DFT results

Crystal	Space group	System	Functional	Result
ZrSiO4	I41/amd	Au on Zr's site	DD-RSH-CAM	distance between Au and its nearest neighbor O in the +3 charge state 1.90 Å; displacement of Au from the lattice site in charge state +3 0.46 Å; distance between Au and its nearest neighbor O in the +2 charge state 1.99 Å; displacement of Au from the lattice site in charge state +2 0.49 Å; distance between Au and its nearest neighbor O in the 0 charge state 1.99 Å; displacement of Au from the lattice site in charge state 0 0.38 Å
alpha-quartz GeO2	P3121	Au on Ge's site	DD-RSH-CAM	distance between Au and its nearest neighbor O in the +4 charge state 1.95 Å; displacement of Au from the lattice site in charge state +4 1.70 Å; distance between Au and its nearest neighbor O in the +3 charge state 1.89 Å; displacement of Au from the lattice site in charge state +3 1.37 Å; distance between Au and its nearest neighbor O in the +2 charge state 1.93 Å; displacement of Au from the lattice site in charge state +2 1.01 Å